When the (111) surface of Ho2S [Pnma] is calculated with r2SCAN, the surface energy is 0.99 J/m2. When the (310) surface of V4Zn5 [I4/mmm] is calculated with r2SCAN, the surface energy is 1.93 J/m2. We ran r²SCAN+rVV10 on the (10-17) surface of Fe12As5 [R32] and found that its surface energy is 1.51 J/m2. When the (11-21) surface of Tm3NiRhIn4 [P-6] (without spin polarization) is calculated with r²SCAN+rVV10, the surface energy is 1.44 J/m2. We ran r²SCAN+rVV10 on the (11-23) surface of HgCd4S5 [R3m] and found that its surface energy is 0.61 J/m2. We ran r2SCAN on the (20-1) surface of La2Zr3Si4 [P21/c] and found that its surface energy is 1.42 J/m2. When the (201) surface of Sc5As2 [C2/c] is calculated with r2SCAN, the surface energy is 1.24 J/m2. We ran r2SCAN on the (021) surface of ScSiH [Cmcm] and found that its surface energy is 1.06 J/m2. We ran r2SCAN on the (31-1) surface of Ti5Sn2 [C2/m] and found that its surface energy is 1.51 J/m2. We ran r2SCAN on the (041) surface of Sc4GaO [Cmcm] (remark: perhaps lowered by a distortion) and found that its surface energy is 1.21 J/m2. We ran r2SCAN on the (11-21) surface of La3BeCrS7 [P63] and found that its surface energy is 0.68 J/m2. When the (0001) surface of V3GeC2 [P63/mmc] is calculated with r2SCAN, the surface energy is 1.89 J/m2. We ran r2SCAN on the (11-21) surface of β-Nb2C [P-31m] and found that its surface energy is 2.70 J/m2. We ran r²SCAN+rVV10 on the (11-20) surface of Sc7P3 [P63mc] and found that its surface energy is 1.58 J/m2. We ran r2SCAN on the (01-15) surface of Li2SrMg2 [R-3m] and found that its surface energy is 0.54 J/m2. When the (11-20) surface of Nb2Mn3Al [P63/mmc] is calculated with r2SCAN, the surface energy is 2.27 J/m2.